Simulation summary

- NH4Al(CO3)(OH)2 (Pnma): r2SCAN+rVV10 mean Bader charge (N) -1.23 e, mean Bader charge (H) 0.55 e, mean Bader charge (Al) 2.60 e, mean Bader charge (C) 2.37 e, mean Bader charge (O) -1.41 e